Simulation summary

Calculations on tricarbonyl(trimethylenemethane)ruthenium adsorbed on a full inhibitor layer of (dimethylamino)trimethylsilane (bound by SiMe3(NMe2) + H* → SiC3H9* + C2H7N; 2.5 per nm²), less one molecule per cell, on amorphous HfO2 with 6.7 OH per nm² (1.19 nm² cell, gas at 10 Pa) with transition-state theory on r2SCAN+rVV10 (remark: not checked against measurements; one patch of a glass that a learned potential made; with estimated vibrations) yield a lg θeq for molecular adsorption at 250 °C, with no reactions considered of -7.0.
With a collision-limit estimate on ωB97M-V//PBE0-D3(BJ), we obtain for the gas-phase reaction IrCp(vtms)(CO) → IrCp(CO) + SiMe3(vinyl) (vtms: vinyltrimethylsilane) (remark: not checked against measurements; a ground state's spin is unsure) an upper-bound log10 k(p→∞) at 200 °C, with k in s⁻¹ of -6.9, an upper-bound log10 k(p→∞) at 300 °C, with k in s⁻¹ of -2.0 and an upper-bound log10 k(p→∞) at 400 °C, with k in s⁻¹ of 1.4.
Calculations on a C atom (bonded to 3 H and C, and to Mo of the surface) of intact adsorbed acetylacetone (enol) on uncovered (110) face of molybdenum (surface coverage 0.89 nm⁻²) with RPBE ΔSCF on r2SCAN+rVV10 geometries (remark: not checked against measurements) yield a core-level C 1s binding-energy shift (relative to C bonded to 3 H and C in gaseous Hacac, 1.49 Å from its heavy neighbour, after adding the adsorbate-free surface's work function) of -1.56 eV.
Calculations on the O-O pair (O_N–O_N) in beta-Si3N4 (charge state 0, C1 symmetry) with PBEsol at r2SCAN's lattice (remark: the structure may be metastable in r2SCAN) yield an avg. O–Si separation (2 Si neighbours, O of the defect nearer to its closest Si) of 1.630 Å and an average distance to 2 neighbouring Si atoms from the defect O whose closest Si is further away of 1.651 Å.
With CCSD(T)//PBE0-D3(BJ), we obtain for the gas-phase reaction In(SiH3)Cl2 → In(SiH3)Cl + Cl (remark: not checked against measurements) a BDE_298 of 375.6 kJ/mol.
Calculations on a single Rh adatom on bare MgO(100) with r2SCAN+rVV10 (remark: this method missed its lab check on barriers) yield a lowest-barrier direction's hop activation energy of 0.139 eV.
Calculations on slip by 1/2[1-11] on the (110) plane in AlRh in Pm-3m (εzz = +3% (z ∥ plane normal), enthalpy at the corresponding fixed σzz) with PBEsol on r2SCAN geometries (remark: not checked against measurements) yield a γ-surface energy at the full slip vector, atoms relaxed only perpendicular to the slip plane of 941 mJ/m².
Calculations on Ga-site Cr (Cr_Ga) in CuAu-ordered AlGaAs2 in P-4m2 (chemically ordered alloy) with DD-RSH-CAM (remark: may be too deep; this method missed its lab check on levels) yield a ZPL energy for electron capture by the 0 charge state of 1.41 eV, a lattice relaxation energy for electron capture by the 0 charge state of 0.17 eV, a mean phonon energy ħω for electron capture at q = 0 of 30 meV, a lower bound on the electron–phonon coupling strength (Huang–Rhys S) for electron capture at defect charge 0 of 5.5, a classical NMP barrier (e⁻ capture, initial charge state 0) of 2.36 eV and a peak emission energy Eem for electron capture at charge 0 (if radiative) of 1.25 eV.
Calculations on EtSH adsorbed on hydroxylated monoclinic ZrO2(-111), with 4.5 bridging OH per nm² (coverage 0.75 per nm², intact) with RPA+rSE@PBEsol//r2SCAN+rVV10 (remark: not checked against measurements; at best metastable, as a reacted form is lower in r2SCAN+rVV10) yield a ΔE_ads (negative means binding) of -0.94 eV.
Calculations on an O atom (bonded to 1 In, 2 Ga and 1 Zn; to 1 In and 2 Ga without the defect; 3.91 Å from the defect) at interstitial H (charge +1; as a hydroxyl; nearest metals Zn at 2.5 Å, Zn at 2.7 Å, Zn at 2.8 Å, In at 2.9 Å and Ga at 3.6 Å) in amorphous In-Ga-Zn-O (In:Ga:Zn = 4:2:3) with LAK on r2SCAN geometries (remark: such values missed their lab check; a learned potential made the glass) yield a NQCC C_Q for ¹⁷O of -4.44 MHz.
With r2SCAN+rVV10//rev-vdW-DF2, we obtain for the reaction Ru(C6H6)* → Ru* + C6H6* on Ru(10-15) (remark: the same calculation in rev-vdW-DF2 missed its lab check) an activation barrier relative to the adsorbed reactant of 0.86 eV.
Calculations on the Sn-N pair (Sn_Zn–N_O) in wurtzite ZnO in P63mc (charge +1, atom: N with 3 Zn at 1.96 to 1.97 Å and 1 Sn at 1.97 Å, part of the defect) with PBEsol ΔSCF on r2SCAN geometries (remark: such values missed their lab check) yield a N 1s core-level shift with respect to N_O in the -1 charge state of 1.85 eV.
With rev-vdW-DF2//r2SCAN+rVV10, we obtain for the reaction H* + H* → H2(g) (recombinative desorption) at two neighbouring rebonded atoms at a step's foot (Si-H and Si-H) on stepped H-covered Si(001)-(2×1) with SB steps of the rebonded type (4.73 nm² surface cell) (remark: r2SCAN+rVV10 missed its lab check on barriers) an activation energy Ea of 2.10 eV, a reverse barrier from the adsorbed products of -0.10 eV and an overall barrier height, largest energy difference between any state and a later, higher one, counting desorption of 2.26 eV.
Calculations on the W/WO2/W via interface, bcc (110) on both sides, with ≈7 Å of melt-quenched WO2 (most stable of 3 small samples, stacking sequence given bottom to top, close-packed rows aligned) with r2SCAN + Landauer transport (remark: this method missed its lab check on sharp joins of pure metals; a learned potential made the glass; the film has reacted with the leads) yield a spin-up RA product of 35.0 fΩ m² and a spin-down specific resistance of 16.9 fΩ m².
With PBE0-D3(BJ)//ωB97X-D3(BJ), we obtain for the gas-phase silylation Ti(N(CH3)2)2Cl2 + SiH4 → Ti(N(CH3)2)(SiH3)Cl2 + HN(CH3)2 (remark: not checked against measurements) a H(TS) − H(separated reactants) at 298 K on the singlet (S = 0) surface of 123.3 kJ/mol.
With DFT-r2SCAN, we obtain for an In atom (bonded to 6 O; 3.15 Å from the defect) at interstitial H (charge -1; as a hydroxyl; nearest metals Ga at 2.4 Å, Ga at 2.4 Å, Zn at 2.5 Å, In at 3.1 Å and In at 3.2 Å) in amorphous InGaZnO4 cooled from the melt at 3 K/ps (remark: not checked against measurements; a learned potential made the glass; metals trap two of the electrons, and in HSE06 such forms are almost never as stable as charge +1; includes a lasting rearrangement of the glass; without the cell's charged background, about 0.2 eV higher per unit of positive charge; with the core hole its sign may differ) an initial-state chemical shift of the In 1s binding energy from its mean in the defect-free film of 0.02 eV and a change in the atom's initial-state In 1s binding energy on introducing the defect of -0.10 eV.
With CCSD(T)//ωB97X-D3(BJ), we obtain for the gas-phase dissociation MePO3H2 → PO(OH)2 + CH3 (parent molecule: methylphosphonic acid) (remark: not checked against measurements) a BDE at 0 K of 3.99 eV.
Calculations on V_O + 2 F near the amorphous SiO2/amorphous InGaZnO4 interface, model 2 (0.4 Å from interface 1 on the amorphous SiO2 side) with DFT-HSE06 (remark: one site in one model; shallow levels aren't counted) yield a stable charge state across the a-InGaZnO4 band gap of 0.00 e.
Calculations on Cl on O's site next to Li on Ga's site in beta-Ga2O3 in C2/m (in its lowest form at each charge) with DFT-HSE06 (remark: the supercell may bias an open shell's anisotropy; not checked against measurements) yield a P_min (q = +1, EF at VBM), lowest principal value of the elastic dipole tensor Pij (P > 0 for expansion) of 8.0 eV, an intermediate principal value of the elastic dipole tensor (positive = expansive) for charge state +1, Fermi level at the VBM of 12.7 eV and a highest elastic dipole principal value for the defect with charge +1, Fermi level at the top of the valence band (expansion positive) of 14.7 eV.
Calculations on an O atom (neighbours Ga at 1.85 Å (which has 4 O), Ga at 1.89 Å (5 O), Zn at 1.97 Å (4 O); H at 2.25 Å; 2.25 Å from the defect) at interstitial H (charge 0; as H on metal; nearest metals Zn at 1.8 Å, Zn at 2.3 Å, Zn at 2.4 Å, Ga at 2.7 Å and Ga at 2.8 Å) in amorphous GaZnO_x (Ga/Zn = 1/2) with DFT-r2SCAN (remark: a learned potential made the glass; the structure isn't a minimum in HSE06; this form is never the stable one in HSE06) yield a s-projected atomic spin population (PAW sphere) of 0.004 electrons and a p contribution to the atom's net spin in its projector augmented-wave (PAW) sphere of 0.076 electrons.
Calculations on tricarbonyl(2,3-dimethylbutadiene)ruthenium adsorbed on a full inhibitor layer of butanethiol (bound by BuSH → C4H9S* + ½ H2; 5.6 per nm²) on pristine TiN(100) (A = 1.78 nm², P = 10 Pa) with transition-state theory on rev-vdW-DF2//r2SCAN+rVV10 (remark: not checked against measurements; its electronic state is in doubt; the reference layer relaxed to a lower form; with estimated vibrations) yield a lg θeq for molecular adsorption at 250 °C, with no reactions considered of -11.6.
Calculations on the gas-phase dissociation Rh(SiH3)(CO)2 → Rh(CO)2 + SiH3 with PBE0-D3(BJ)//ωB97X-D3(BJ) (remark: not checked against measurements) yield a BDE at 0 K of 2.78 eV.
With HSE06 + transition-state theory with r2SCAN prefactors, we obtain for oxygen vacancy in amorphous In–Ga–Zn–O (In:Ga:Zn = 1:3:6) (model 8 (154 atoms/cell)) (remark: a learned potential made the glass; not checked against measurements) an Ea of defect diffusion in charge state +2, 100–400 °C of 1.10 eV and an Arrhenius pre-exponential of the diffusivity as log10(D0 in cm²/s), q = +2, T = 100–400 °C of -1.5.
With CCSD(T)//PBE0-D3(BJ), we obtain for the gas-phase reaction InCl2(OEt) → InHCl2 + MeCHO (remark: not checked against measurements) a reaction enthalpy at 298 K of 76.1 kJ/mol.
With RPBE at r2SCAN's lattice, we obtain for B on Si's site next to a vacancy of C in 4H-SiC in P63mc (4H polytype, charge -1, C1 symmetry, local vibrational mode: the highest of 2, mostly of atoms other than the defect's B, in a phonon gap) (remark: its lab check passed, but had no case like this) a harmonic frequency ω of 702 1/cm.
Calculations on fluorine interstitial defect in a-Ga-Zn-O, Ga/Zn = 5/1 (at a site where it rests at charge -1 as a fluoride ion, with F bonded to Ga at 1.87 Å, Fermi level at the conduction band minimum, against ½F2) with DD-PBE0 (remark: a learned potential made the glass; not checked against measurements; one site in one model) yield an E_f (q = -1) of -4.19 eV.
Calculations on Cd-site Pt (Pt_Cd) in zinc blende CdTe with DD-RSH-CAM yield a highest stable charge state of 1 e.
Calculations on dangling bond on a silicon atom with two Si and one O nearest neighbors, in the vicinity of the HfO2/Si(001) interface (0.4 Å into the Si from interface 1, the upper (001) face of Si against HfO2, total charge 0, reaction: Si-H → bare Si + H on a nearby anion) with RPBE + transition-state theory with a kT/h prefactor (remark: one path at one site in one model; the same calculation in HSE06 missed its lab check) yield a decadic logarithm of the forward rate constant in 1/s, corrected for zero-point energy, at 125 °C of -5.9 and a decadic logarithm of the forward rate constant in 1/s, corrected for zero-point energy, at 400 °C of 2.0.
With rev-vdW-DF2//r2SCAN+rVV10, we obtain for the reaction [C5H9O2]* + Mo(CO)6 → [C5H9O2]Mo(CO)5* + CO at a full inhibitor layer of pivalic acid (bound by tBuCOOH + OH* → C5H9O2* + H2O; 2.8 per nm²), less one molecule per cell, on a-SiO2 with a surface OH coverage of 4.1 per nm² (1.45 nm² supercell) (remark: not checked against measurements; one patch of a glass that a learned potential made; the slab has a lower form) a reaction energy before product desorption, relative to the separated reactants of 0.46 eV.
Calculations on the polar dissociation of an isolated SiO(OH) molecule to SiO⁺ and OH⁻ by electron impact with r2SCAN-D4//ωB97X-D3(BJ) (remark: not checked against measurements) yield a thermodynamic threshold (T = 0 K) of 12.56 eV.
With DFT-r2SCAN, we obtain for the vacancy-F pair (v_O–F_O) in rutile GeO2 (charge +1, atom: F with 3 Ge at 1.87 to 2.09 Å, part of the defect) a ground-state Bader charge of F of -0.78 e.
With ωB97M-V/C-PCM//B3LYP-D4, we obtain for the splitting of the silicon–bromine bond of Si(SiH3)3–Br (a cluster mimicking silicon etched with a halogen) by solvent water with assistance from NH3 (with 3 extra water molecules treated explicitly, 1 mol L⁻¹ etchant, direct pathway involving no adduct) (remark: this method missed its lab check; no saddle was found, so a constrained structure stands in for it) a transition-state free energy relative to infinitely separated reactants at 25 °C (Si–O bond forms as Si–Br bond breaks, with H transfer) of 32.5 kJ/mol.